DFT results

Within r²SCAN + SOC, C5H6LiN3O3 (P21/c) is found to have a hole-band spin splitting of 0.00 meV, a valence-band linear Rashba/Dresselhaus spin-splitting coefficient of 0.00 eV Å, a magnitude of the conduction-band spin splitting of 0.00 meV and a linear spin-splitting coefficient of the conduction band of 0.00 eV Å.
Sr2RhH7 (C2/c, no. 15) was studied in r²SCAN + SOC, where its hole-band spin splitting equals 0.00 meV, its valence-band linear Rashba/Dresselhaus spin-splitting coefficient equals 0.00 eV Å, its magnitude of the conduction-band spin splitting equals 0.00 meV and its linear spin-splitting coefficient of the conduction band equals 0.00 eV Å.
C10H12Br4O (P21) was studied in r²SCAN + SOC, where its hole-band spin splitting equals 0.00 meV and its magnitude of the conduction-band spin splitting equals 4 meV.
FrRbVS3 (C2/m, no. 12) was studied in r²SCAN + SOC, where its hole-band spin splitting equals 0.00 meV, its valence-band linear Rashba/Dresselhaus spin-splitting coefficient equals 0.00 eV Å, its magnitude of the conduction-band spin splitting equals 0.00 meV and its linear spin-splitting coefficient of the conduction band equals 0.00 eV Å.
SrTa2N4 (Cmcm) was studied in r²SCAN + SOC, where its hole-band spin splitting equals 0.00 meV, its valence-band linear Rashba/Dresselhaus spin-splitting coefficient equals 0.00 eV Å, its magnitude of the conduction-band spin splitting equals 0.00 meV and its linear spin-splitting coefficient of the conduction band equals 0.00 eV Å.
BaZnB2O5 (C2, no. 5) was studied in r²SCAN + SOC, where its hole-band spin splitting equals 14 meV and its magnitude of the conduction-band spin splitting equals 0.00 meV.
Bi5O7F (C2/m, no. 12) was studied in r²SCAN + SOC, where its hole-band spin splitting equals 0.00 meV, its valence-band linear Rashba/Dresselhaus spin-splitting coefficient equals 0.00 eV Å, its magnitude of the conduction-band spin splitting equals 0.00 meV and its linear spin-splitting coefficient of the conduction band equals 0.00 eV Å.
Within r²SCAN + SOC, Sr3Sc2O6 (I4/mmm) is found to have a hole-band spin splitting of 0.00 meV, a valence-band linear Rashba/Dresselhaus spin-splitting coefficient of 0.00 eV Å, a magnitude of the conduction-band spin splitting of 0.00 meV and a linear spin-splitting coefficient of the conduction band of 0.00 eV Å.
C5H12Cl2N4OZn (P-1, no. 2) was studied in r²SCAN + SOC, where its hole-band spin splitting equals 0.00 meV, its valence-band linear Rashba/Dresselhaus spin-splitting coefficient equals 0.00 eV Å, its magnitude of the conduction-band spin splitting equals 0.00 meV and its linear spin-splitting coefficient of the conduction band equals 0.00 eV Å.
monoammine lithium borohydride (Pnma, no. 62) was studied in r²SCAN + SOC, where its hole-band spin splitting equals 0.00 meV, its valence-band linear Rashba/Dresselhaus spin-splitting coefficient equals 0.00 eV Å, its magnitude of the conduction-band spin splitting equals 0.00 meV and its linear spin-splitting coefficient of the conduction band equals 0.00 eV Å.
K2HgGeO4 (I-4, no. 82) was studied in r²SCAN + SOC, where its hole-band spin splitting equals 31 meV and its magnitude of the conduction-band spin splitting equals 0.00 meV.
CsK2TlBr4 (P2/m, no. 10) was studied in r²SCAN + SOC, where its hole-band spin splitting equals 0.00 meV, its valence-band linear Rashba/Dresselhaus spin-splitting coefficient equals 0.00 eV Å, its magnitude of the conduction-band spin splitting equals 0.00 meV and its linear spin-splitting coefficient of the conduction band equals 0.00 eV Å.
K6AgBr5 (C2/m) was studied in r²SCAN + SOC, where its hole-band spin splitting equals 0.00 meV, its valence-band linear Rashba/Dresselhaus spin-splitting coefficient equals 0.00 eV Å, its magnitude of the conduction-band spin splitting equals 0.00 meV and its linear spin-splitting coefficient of the conduction band equals 0.00 eV Å.
Within r²SCAN + SOC, Na2TlGaF6 (R3, no. 146) is found to have a hole-band spin splitting of 5 meV, a magnitude of the conduction-band spin splitting of 11 meV and a linear spin-splitting coefficient of the conduction band of 0.21 eV Å.
K2CaZnAs2 (Ibam, no. 72) was studied in r²SCAN + SOC, where its hole-band spin splitting equals 0.00 meV, its valence-band linear Rashba/Dresselhaus spin-splitting coefficient equals 0.00 eV Å, its magnitude of the conduction-band spin splitting equals 0.00 meV and its linear spin-splitting coefficient of the conduction band equals 0.00 eV Å.
C12H17NO4S (P21) was studied in r²SCAN + SOC, where its hole-band spin splitting equals 0.00 meV and its magnitude of the conduction-band spin splitting equals 0.00 meV.
C8H10O4 (P-1, no. 2) was studied in r²SCAN + SOC, where its hole-band spin splitting equals 0.00 meV, its valence-band linear Rashba/Dresselhaus spin-splitting coefficient equals 0.00 eV Å, its magnitude of the conduction-band spin splitting equals 0.00 meV and its linear spin-splitting coefficient of the conduction band equals 0.00 eV Å.
Within r²SCAN + SOC, CsHfSe2F (P21/m, no. 11) is found to have a hole-band spin splitting of 0.00 meV, a valence-band linear Rashba/Dresselhaus spin-splitting coefficient of 0.00 eV Å, a magnitude of the conduction-band spin splitting of 0.00 meV and a linear spin-splitting coefficient of the conduction band of 0.00 eV Å.
NaBiIn4S8 (R3m, no. 160) was studied in r²SCAN + SOC, where its hole-band spin splitting equals 3 meV, its magnitude of the conduction-band spin splitting equals 0.00 meV and its linear spin-splitting coefficient of the conduction band equals 0.05 eV Å.
AgNbWO6 (P-31c, no. 163) was studied in r²SCAN + SOC, where its hole-band spin splitting equals 0.00 meV, its valence-band linear Rashba/Dresselhaus spin-splitting coefficient equals 0.00 eV Å, its magnitude of the conduction-band spin splitting equals 0.00 meV and its linear spin-splitting coefficient of the conduction band equals 0.00 eV Å.
NaLaMgH6 (P3) was studied in r²SCAN + SOC, where its hole-band spin splitting equals 14 meV and its magnitude of the conduction-band spin splitting equals 7 meV.
caesium aluminium molybdate (P-3m1, no. 164) was studied in r²SCAN + SOC, where its hole-band spin splitting equals 0.00 meV, its valence-band linear Rashba/Dresselhaus spin-splitting coefficient equals 0.00 eV Å, its magnitude of the conduction-band spin splitting equals 0.00 meV and its linear spin-splitting coefficient of the conduction band equals 0.00 eV Å.
Within r²SCAN + SOC, C6H6N4O4 (Cc, no. 9) is found to have a hole-band spin splitting of 1 meV and a magnitude of the conduction-band spin splitting of 0.00 meV.
C8H7ClO2S (P21/c, no. 14) was studied in r²SCAN + SOC, where its hole-band spin splitting equals 0.00 meV, its valence-band linear Rashba/Dresselhaus spin-splitting coefficient equals 0.00 eV Å, its magnitude of the conduction-band spin splitting equals 0.00 meV and its linear spin-splitting coefficient of the conduction band equals 0.00 eV Å.